CABB double perovskite (P = 1 GPa) was studied in TASK, where its electron effective mass equals 0.31 m_e.

ordered Hg0.25Zn0.75Te0.75S0.25 (Cm) was studied in WC, where its electron effective mass equals 0.08 m_e.

Within WC, half-Heusler RuZrTe is found to have an electron effective mass of 0.37 m_e.

Within LDA, ordered Ba0.25Ca0.75S (P4/mmm) is found to have an electron effective mass of 0.40 m_e.

AlScMnS2Se2 (P1) was studied in PBEsol (remark: doubtful), where its electron effective mass equals 1.32 m_e.

Within EV93, SrBaNF (R3m) is found to have an electron effective mass of 0.83 m_e.

the yttrium scandium indium nitride YScIn2N4 (P4mm) was studied in r2SCAN, where its electron effective mass equals 0.34 m_e.

Within PBEsol, Zr2N2O (I4/mmm) (remark: doubtful) is found to have an electron effective mass of 0.32 m_e.